Simulation summary

Crystal & Symmetry & Theory & Result \\
\hline
Sc$_{4}$SnCSb & Cmcm & r2SCAN & formation energy -0.93 eV/atom \\
YNi$_{4}$Ge & Cmmm & r2SCAN & interband ε2 (3 eV) 8.9; interband ε2 (5 eV) 6.1 \\